Simulation summary

At the r2SCAN level, Sn2B2O7 (#12) shows an atomic volume of 9.8 Å³/atom. At the r2SCAN+U+rVV10 level, CuFeIn2O5 (#187) shows an atomic volume of 12.6 Å³/atom. At the r2SCAN+rVV10 level, Sc4Zr5S9 (#187) shows an atomic volume of 17.7 Å³/atom. At the r2SCAN level, BaWCu2 (#166) shows an atomic volume of 23.4 Å³/atom. According to r2SCAN, BaSrZrO4 (C2/m) has an atomic volume of 16.1 Å³/atom. At the r2SCAN+rVV10 level, Sn2VO4F (#14) shows an atomic volume of 13.3 Å³/atom. According to r2SCAN, Sr3PtTe4 (#51) has an atomic volume of 35.0 Å³/atom. According to r2SCAN, Sr5VSb4 (#146) has an atomic volume of 33.5 Å³/atom. At the r2SCAN level, BaPtO3 (barium platinate) (#221) shows an atomic volume of 13.5 Å³/atom. At the r2SCAN level, Al12W5O33 (#148) shows an atomic volume of 9.2 Å³/atom. At the r2SCAN+U level, LuCuO3 (P-1) shows an atomic volume of 11.8 Å³/atom. According to r2SCAN, SmScFe2Si2 (P4/nmm) has an atomic volume of 17.5 Å³/atom. According to r2SCAN, Cu2Au4O3 (#38) has an atomic volume of 13.2 Å³/atom. At the r2SCAN+U+rVV10 level, AuVCl6 (#2) shows an atomic volume of 25.2 Å³/atom. At the r2SCAN+rVV10 level, SnGeSiS6 (#1) (ISPIN = 1) shows an atomic volume of 23.0 Å³/atom. According to r2SCAN+rVV10, MgTiTe (#143) has an atomic volume of 27.7 Å³/atom.